[rev-vdW-DF2] surface reaction SiH₂OH_ads → SiHOH_ads + H_ads on single-crystal Ru(101̄1) (remark: this method missed its lab check): forward barrier Ea,fwd, referenced to the adsorbed reactant = 0.01 eV
[HSE] an O vacancy with added N near the interface of SiO2 on Si(001) (model 3), 1.8 Å into the amorphous SiO2 from interface 1 (remark: one site in one model; shallow levels aren't counted; includes a wider rearrangement of the stack; the defect moves or rebonds away from this site; its depth differs with its charge): equilibrium charge state at EF = E_VBM of Si = 1 e, stable charge state with the Fermi level at the conduction band minimum of Si = -1 e
[HSE] B3 aluminum phosphide, iridium replacing aluminum (IrAl): most positive stable charge state = 2 e, q_min (lowest stable charge state) = -1 e
[PBEsol ΔSCF on r2SCAN+rVV10 geometries] α-cristobalite SiO2(101) with 4.9 single silanols per nm², Ga atom (in C2H6GaO3; bonded to O and C, and to 2 O of the surface) of the adsorbed product of the step O-GaMe2* + O3 → O-GaMe(OOOMe)* (earlier: GaMe3 binds at O-H and loses Me as CH4), coverage 0.61 per nm² (remark: not checked against measurements; the product may have lower forms): Ga 2p3/2 XPS chemical shift vs. Ga bonded to 3 C in gas-phase TMGa = 0.23 eV
[r²SCAN] HfO₂ (polar orthorhombic, No. 29) doped with Y and V on 6.25% and 6.25% of the cation sites respectively, stress-free, one quasi-random Hf28Y2V2O64 cell, single domain, axis 1 the long one and 3 along the polarization as counted from fluorite (remark: not checked against measurements): stress-form piezoelectric constant (e31) = -3.58 C/m2, stress-form piezoelectric constant (e32) = -2.37 C/m2, stress-form piezoelectric constant (e15) = -0.66 C/m2, stress-form piezoelectric constant (e24) = 0.69 C/m2
[r²SCAN] In-Ga-Zn oxide (amorphous, 1:3:6 metal atomic ratio), O atom (bonded to 1 Ga and 3 Zn; 3.77 Å from the defect) at an O vacancy holding one H (charge +1; as H on metal; the missing O was bonded to 1 Ga and 3 Zn; nearest metals Zn at 1.6 Å, Ga at 2.3 Å, Zn at 2.5 Å, Ga at 3.0 Å and Zn at 3.2 Å) (remark: such values missed their lab check; a learned potential made the glass): ¹⁷O quadrupolar coupling constant C_Q = -3.14 MHz, quadrupolar asymmetry = 0.49
[r²SCAN] 4H-silicon carbide (space group P6₃mc), titanium replacing silicon paired with a hydrogen interstitial (Ti_Si–Hᵢ), on the quasi-cubic site of Si, net spin 0 μB at charge +1 and 1 μB at charge 0 (remark: one charge is never the lowest (negative U); one vibration describes it poorly; the carrier changes its orbital on the way; from an extrapolated curve; such barriers missed their lab check, and real ones can be far lower): classical activation energy for electron capture at charge +1, from the CC diagram = 0.08 eV
[r2SCAN on HSE06 geometries] polar orthorhombic hafnia (space group Pca2₁), lanthanum replacing hafnium (LaHf), charge +2, spin 3/2, about C1 symmetry, nucleus: O with 3 Hf at 2.14 to 2.27 Å and 1 O at 2.29 Å, with the most spin (remark: a lower, rearranged state exists; the ground state is unsure; the defect's images may have set the spin's place; the electron may be partly the host's own; in a test radical the isotropic part was over 25% off the all-electron value): isotropic ¹⁷O hyperfine constant A_iso = -28.0 MHz, anisotropic ¹⁷O hyperfine coupling constant b (A∥ = a + 2b) = -28.1 MHz
[HISS] an As vacancy with added S near the interface of Al2O3 on As-terminated In0.5Ga0.5As(001), 1.1 Å into the In0.5Ga0.5As from interface 1, the upper As-terminated (001) face of In0.5Ga0.5As against Al2O3 (remark: one site in one model; includes a wider rearrangement of the stack; its depth differs with its charge; not checked against measurements): energy gain on capture of a free S atom (positive if bound) without change of the charge state -1 = 5.26 eV
[r2SCAN on r2SCAN+rVV10 geometries] hydroxyl-covered β-Ga₂O₃(010) slab with 5.8 terminal and 5.8 bridging OH per nm² of surface, adsorbed product of the step O-GaMe2* → O-Ga(CH2)* + CH4 (earlier: GaMe3 binds at O-H and loses Me as CH4), coverage 0.73 per nm² (remark: the product may have lower forms): adsorption-induced vacuum level shift ΔE_vac (relative to the surface without adsorbate) = -0.33 eV
[r²SCAN] NiSi₂ (nickel disilicide) (space group Fm3̄m), tantalum interstitial (Taᵢ) (remark: not checked against measurements): Ta defect formation energy (reference: elemental bulk Ta) = 0.69 eV
[PBEsol on r2SCAN geometries] TiN (titanium nitride) (space group Fm3̄m), solute Sb atoms, rich limits set by the pure elements or spontaneous vacancies, ignoring other compounds (remark: not checked against measurements): equilibrium activation energy for diffusion by the interstitial mechanism, relative to its most stable site (Ti-rich limit) = 10.05 eV, equilibrium activation energy for diffusion by the interstitial mechanism, relative to its most stable site (N-rich limit) = 12.59 eV
[LAK on r2SCAN geometries] amorphous indium-zinc oxide (5:1 In:Zn), O atom (bonded to 2 In and 2 Zn; 2.95 Å from the defect) at an O vacancy (charge +2; the missing O was bonded to 2 In and 1 Zn; nearest metals Zn at 2.3 Å, In at 2.3 Å, In at 2.5 Å, Zn at 3.0 Å and Zn at 3.1 Å) (remark: such values missed their lab check; a learned potential made the glass): ¹⁷O quadrupolar coupling constant C_Q = 1.51 MHz
[r2SCAN+rVV10] bare Rh(111) following nitrogen adsorption, 4.0 × 10¹⁴ cm⁻² N added, removal of one surface atom as Rh(g), 0.75 nm² cell (remark: not checked against measurements; an upper bound; its electronic state is in doubt; r2SCAN+rVV10's magnetism here may be an artefact): minimum removal energy over the sites sampled, any ligands coming from the surface = 6.81 eV
[RPBE on r2SCAN geometries] excess Hf atom in non-crystalline Ni₆₀Nb₄₀, relaxed from the largest voids, mean over sites (remark: not checked against measurements; a learned potential made the glass): formation energy in the Hf-rich limit (bulk Hf reference) = 0.55 eV, insertion energy at the transition state of the easiest hop, with respect to bulk Hf = 2.32 eV
[rev-vdW-DF2] the reaction Al(CH3)3* → Al(CH3)2* + CH3* on Al/Ni-terminated NiAl(110) precovered with 2.4 dmap per nm², 1.64 nm² cell, dmap: 1-dimethylamino-2-propoxide (remark: this method missed its lab check on clean surfaces' barriers; the layer has a lower arrangement that the search missed; the saddle has no imaginary mode on a rigid slab; any barrier to entering the layer is left out): energy of the activated complex relative to the reactant in the gas phase = -0.14 eV
[r2SCAN+rVV10] Si₅₂N₅₆H₁₆ supercell representing Si-rich amorphous SiN:H with 13 at% H, one triplet O2 molecule, at one cell's lowest site, centred 2.04 Å from the nearest atom of the undisturbed glass, closest contact O to H 2.13 Å, at rest (remark: the glass is a bond-switching model; the search can miss sites where the gas takes an electron or reacts): molecular Bader charge = -0.08 e, ratio of the molecule's spin magnetic moment to its gas-phase value = 0.97, intramolecular bond length = 1.228 Å, maximum host-atom displacement = 0.48 Å, strain energy of the glass network = 0.09 eV
[RPBE ΔSCF on r2SCAN+rVV10 geometries] adsorbate-free Cu (111) facet, surface Cu atom (bonded to 9 Cu, and to Ga and I of the adsorbate; level with the adsorbate-free surface's top heavy atom) beside reacted GaI3 (split into GaI (on Cu) and 2 × I (on Cu)), coverage 1.14 per nm² (remark: its lab check passed, but had no case like this; other products may be lower): Cu 2p3/2 core-level binding energy relative to EF (calibrated against one experimental peak) = 932.79 eV, copper 2p3/2 core-electron binding energy shift (ΔCEBE) from the same level in the substrate = -0.02 eV
[GGA-PBEsol] β-Si3N4(0001) with 6.0 NH2 and 6.0 NH per nm², band of the Si-N stretch of NH2 bonded to Hf and Si (one mode per cell) at the reacting site after the step N-Hf(NH2)(NEtMe)2* + NH3 → N-Hf(NH2)2(NEtMe)* + HNEtMe (earlier: Hf(NEtMe)4 binds at N-H and loses NEtMe as HNEtMe, then NH3 replaces the grafted group's NEtMe with NH2, releasing HNEtMe), 1.5 nm² cell (remark: not checked against measurements; the product may have lower forms): IR intensity per cell from the dynamic dipole normal to the surface = 34 km/mol
[ωB97M-V//ωB97X-D3(BJ)] reactant complex of the gas-phase addition W((CH3)3CN)2(N(CH3)2)2 + N2H4 → W((CH3)3CNH)((CH3)3CN)(N(CH3)2)2(NH2NH), singlet (remark: not checked against measurements): enthalpy minus the summed enthalpies of the isolated reactants, all at 298 K = -25.0 kJ mol⁻¹
[HSE06 on r2SCAN geometries] cubic ZnS (F-43m) with Br on 3.12% of the S sites (8.0×10²⁰ cm⁻³), periodic array of neutral dopants, at the undoped r2SCAN lattice, no spin-orbit coupling (remark: not checked against measurements; the Fermi level is uncertain; the sampled k-points may miss some valleys): Fermi level relative to the conduction band minimum = 1.046 eV
[RPBE on r2SCAN geometries] TiB₂ (titanium diboride) (space group P6/mmm), vacancy-assisted chromium migration, on Ti's site, paired with a vacancy of Ti (remark: not checked against measurements; activation energies built on it missed their lab check): in-plane migration barrier, (001) plane = 5.51 eV, upper bound on the barrier to 3D long-range migration, Em = 8.41 eV, highest transition-state energy among the impurity hops, referenced to the ground-state impurity–vacancy complex = 4.83 eV
[r2SCAN+rVV10] SiMe3Cl adsorbed on bare TiC(100), coverage 0.82 per nm², intact (remark: at best metastable, as a reacted form is lower in r2SCAN+rVV10): adsorption-induced deformation energy of the surface = 0.03 eV, molecular deformation energy on adsorption = 0.04 eV, ΔE_int of the deformed adsorbate and slab = -0.70 eV, non-local dispersion part of the adsorption energy = -0.39 eV
[LAK on r2SCAN geometries] amorphous In-Ga-Zn oxide (In:Ga:Zn = 3:1:1), In atom (bonded to 6 O; 3.58 Å from the defect) at interstitial H (charge -1; as a hydroxyl; nearest metals Zn at 2.4 Å, In at 2.6 Å, Ga at 2.6 Å, In at 2.7 Å and In at 2.9 Å) (remark: such values missed their lab check, which had only other elements; a learned potential made the glass; metals trap two of the electrons, and in HSE06 such forms are almost never as stable as charge +1; includes a lasting rearrangement of the glass): ¹¹⁵In quadrupolar coupling constant C_Q = -196 MHz